{"compound": "CdI2-type SnSe₂", "system": "+4.5% [112̄0]/[11̄00] shear strain", "method": "HSE06+D3", "calculated Eg (direct) [eV]": 1.945, "E_strained − E_unstrained [meV atom⁻¹]": 7.306, "shear stress [GPa]": 1.798, "measured": "unstrained SnSe2 (CdI2 type (C6), P-3m1): smallest direct gap 1.62 eV (direct transition, optical absorption)"}
{"compound": "hexagonal Y₂O₃", "space_group": "P6₃/mmc", "method": "LDA (VWN)", "calculated Eg (direct) [eV]": 3.301, "measured": "Y2O3 (Ia-3): band gap 5.5 eV"}
{"compound": "MgPb3Sn2Te6", "space_group": "C2/m", "system": "at 4 GPa", "method": "HISS", "calculated Eg (direct) [eV]": 0.835}
{"compound": "monoclinic K₄SiCN₄", "space_group": "C2/m", "method": "SCAN0", "calculated Eg (direct) [eV]": 3.300}
{"compound": "TiO₂-II", "space_group": "Pbcn", "method": "HISS", "calculated Eg (direct) [eV]": 5.020, "measured": "TiO2 (anatase, I41/amd): smallest direct gap 3.5 eV"}
{"compound": "orthorhombic K₂Mg₃SiP₄", "space_group": "C222", "method": "TASK", "calculated Eg (direct) [eV]": 2.930}
{"compound": "hexagonal FrLuTe₂", "space_group": "P6₃/mmc", "method": "HLE16", "calculated Eg (direct) [eV]": 2.938}
{"compound": "Sc3Al2N5", "space_group": "R-3m", "system": "+1% biaxial strain in the (0001) plane", "method": "HSE06 hybrid DFT", "calculated Eg (direct) [eV]": 2.811, "E_strained − E_unstrained [meV atom⁻¹]": 3.570, "mean in-plane stress (negative in compression) [GPa]": 5.595}